At the r2SCAN+SOC level, the neutral hafnium vacancy (VHf) (site 3 of 3) in monoclinic Hf3TaNb3C7 (space group Cm) (42-site supercell) shows a density of states within about 0.4 eV of the Fermi energy of 0.243 states/eV per atom.

According to WC, monoclinic MnNi4Si4Ge2 (space group C2) has a density of states within about 0.4 eV of the Fermi energy of 0.410 states/eV per atom, a degree of spin polarisation around EF of -13.50 % and a maximum local spin moment of 3.691 Bohr magnetons.

According to DFT (r2SCAN), a neutral tin-on-rhodium antisite (SnRh) (site 1 of 3) in tetragonal Sr2Rh4AgSn3 (space group P-4m2) (30-site supercell) has a density of states within about 0.4 eV of the Fermi energy of 0.503 states/eV per atom.

According to SG4, lead on the aluminum site (PbAl) (site 1 of 3) in orthorhombic Ca2MgAg3Al4 (space group C222) (1-in-12 replacement) has a density of states within about 0.4 eV of the Fermi energy of 0.476 states/eV per atom.

At the HSE12s level, orthorhombic Ir4Mg3Si (space group Fmmm) shows a density of states within about 0.4 eV of the Fermi energy of 0.225 states/eV per atom.

At the rMS-RPBEl level, molybdenum on the gold site (MoAu) in fluorite-type AuAl2 (dopant: Mo, 12.5%) shows a density of states within about 0.4 eV of the Fermi energy of 0.348 states/eV per atom.

At the hybrid DFT (HSE06) level, molybdenum on the hafnium site (MoHf) (12-fold site) in tetragonal Hf5Te4 (space group I4/m) (dopant: Mo, 6.67%) shows a density of states within about 0.4 eV of the Fermi energy of 0.399 states/eV per atom.

At the optB88-vdW level, the neutral scandium vacancy (VSc) (4-fold site) in orthorhombic Sc4S3 (space group Cmmm) (28-site supercell) shows a density of states within about 0.4 eV of the Fermi energy of 0.572 states/eV per atom.

According to DFT (r2SCAN), tin on the niobium site (SnNb) (site 5 of 5) in rhombohedral TaNb5Co7 (space group R3m) (dopant: Sn, 20%) (remark: doubtful: the cells may be in different spin or electronic states, so their differences needn't come from the stated change) has a density of states within about 0.4 eV of the Fermi energy of 0.925 states/eV per atom and a total spin magnetic moment of the cell of 11.03 Bohr magnetons.

At the HSEsol level, Rh substituting for Cu in Cu (space group Fm-3m) (1 in 27) (remark: doubtful) shows a density of states within about 0.4 eV of the Fermi energy of 0.197 states/eV per atom.

According to HSEsol, a neutral Se vacancy (site 2 of 2) in Pt3S2Se2Te2 (space group Cm) (36-atom cell) has a density of states within about 0.4 eV of the Fermi energy of 0.207 states/eV per atom.

At the DFT-LDA level, tetragonal CaCu9Cd2 (space group P4/mbm) shows a density of states within about 0.4 eV of the Fermi energy of 0.347 states/eV per atom.

According to DFT (r2SCAN), Ag substituting for Hf in HfCoSi (space group Pnma) (1 in 8) has a density of states within about 0.4 eV of the Fermi energy of 0.642 states/eV per atom.

At the HSEsol level, orthorhombic Sr2Pd2Au2As2BiSb (space group Imma) shows a density of states within about 0.4 eV of the Fermi energy of 0.330 states/eV per atom and a mixing enthalpy with respect to P4/nmm SrPdAuAsSb and P4/nmm SrPdAuAsBi of -4.331 meV per atom.

According to DFT (r2SCAN), lithium on the arsenic site (LiAs) in cubic Cu3AsS4 (space group P-43m) (1-in-8 replacement) has a density of states within about 0.4 eV of the Fermi energy of 0.439 states/eV per atom.

At the DFT (PBEsol) level, Zr substituting for Y in Ca4Y3ScTe8 (space group R-3m) (1 in 6) shows a density of states within about 0.4 eV of the Fermi energy of 0.446 states/eV per atom.

At the MS0 level, monoclinic TaSi7C8 (space group Cm) shows a density of states within about 0.4 eV of the Fermi energy of 0.144 states/eV per atom.

At the SOGGA level, scandium on the titanium site (ScTi) (next to 12 Nb and 2 Ti) in orthorhombic Ti3Nb13 (space group Amm2) (1-in-6 replacement) shows a density of states within about 0.4 eV of the Fermi energy of 1.482 states/eV per atom.

According to hybrid DFT (HSE06), hexagonal PtNi3 (space group P63/mmc) (remark: doubtful: the cells may be in different spin or electronic states, so their differences needn't come from the stated change) has a density of states within about 0.4 eV of the Fermi energy of 0.397 states/eV per atom, a degree of spin polarisation around EF of -52.66 % and a maximum local spin moment of 1.067 Bohr magnetons.

According to DFT (PBEsol), the neutral barium vacancy (VBa) in cubic Ba2HfMoO6 (space group Fm-3m) (40-site supercell) has a density of states within about 0.4 eV of the Fermi energy of 0.399 states/eV per atom, a total spin magnetic moment of the cell of 0.000 Bohr magnetons and a maximum local spin moment of 0.000 Bohr magnetons.

According to DFT (r2SCAN), monoclinic Co2Cu4Al (space group Cm) has a density of states within about 0.4 eV of the Fermi energy of 0.482 states/eV per atom, a degree of spin polarisation around EF of -39.43 % and a maximum local spin moment of 1.898 Bohr magnetons.

At the HISS level, cubic Sc3GaN (space group Pm-3m) shows a density of states within about 0.4 eV of the Fermi energy of 0.370 states/eV per atom.

According to AM05, lead on the tin site (PbSn) in tetragonal AgSn2 (space group I4/mmm) (1-in-18 replacement) has a density of states within about 0.4 eV of the Fermi energy of 0.390 states/eV per atom.

According to DFT-LDA, a neutral aluminum-on-hafnium antisite (AlHf) in cubic HfTaAl4 (space group F-43m) (48-site supercell) has a density of states within about 0.4 eV of the Fermi energy of 0.440 states/eV per atom.